near-interface Si vacancy in Si3N4/Si(001), Si side of interface 2, 2.5 Å in, site bound to 4 Si
functional: HISS
remark: one site in one model; includes a wider rearrangement of the stack; not converged with the cell's size; the same calculation in HSE06 missed its lab check
Et − Ev (0/-1), Si: 1.38 eV

interstitial H near the interfaces of the HfO2/SiO2/Si(001) structure, amorphous SiO2 side, 0.2 Å from Si/SiO2 interface 1 at the upper Si(001) face, +1 charge state bonded to 2 Si, -1 state to 1 Si
functional: HSE06 hybrid DFT
remark: one site in one model; a metastable level; this method missed its lab check
Et − Ev (0/-1), Si: 0.66 eV
E_CBM(Si) − ε(0/-1): 0.46 eV
ε(0/-1) − E_VBM, a-SiO2: 4.61 eV
separation between the amorphous SiO2 conduction-band edge and the 0/-1 trap level, EC − Et: 2.87 eV
ε(0/-1) − E_VBM, a-HfO2: 3.86 eV
separation between the amorphous HfO2 conduction-band edge and the 0/-1 trap level, EC − Et: 1.69 eV

regular Si-Si bond with added H near the SiO2/Si(001) interface (model 3), in the silicon, 1.6 Å away from interface 1
functional: TASK
remark: one site in one model; one charge is only metastable; the passivant doesn't stay bonded at the defect; the defect moves or rebonds away from this site; the same calculation in HSE06 missed its lab check
Et − Ev (+1/0), Si: -0.06 eV

an N vacancy near the interface of Si4O5N2 on Si(001), 0.4 Å into the amorphous Si4O5N2 from interface 1, at a site bonded to 3 Si
functional: HSE06 hybrid DFT
remark: one site in one model; the defect moves or rebonds away from this site; this method missed its lab check
Et − Ev (+1/0), Si: 1.03 eV
E_CBM(Si) − ε(+1/0): 0.09 eV
ε(+1/0) − E_VBM, a-Si4O5N2: 3.51 eV
separation between the amorphous Si4O5N2 conduction-band edge and the +1/0 trap level, EC − Et: 2.49 eV